Crystal  Space group  Case  Method  Remark  Result
MgZnNBr  R3m  at 1 GPa  RPBE+D3  doubtful  hole mass (harmonic mean over directions) 0.641 m_e
ordered RbIn$_{0.5}$Ga$_{0.5}$Se$_2$  I-42m  -  DFT (PBEsol)  -  hole mass (harmonic mean over directions) 0.573 m_e; shear modulus (Hill average) 13.16 GPa; Young's modulus (Hill average) 33.19 GPa; elastic constant C11 40.04 GPa; elastic constant C12 11.53 GPa
Sr$_2$ZrSnO$_6$  I4/m  biaxial ε$_∥$ = +0.75%, (001) plane  vdW-DF-cx  doubtful  hole mass (harmonic mean over directions) 2.250 m_e
GaLuO$_3$  R3c  -  AM05  doubtful  hole mass (harmonic mean over directions) 4.934 m_e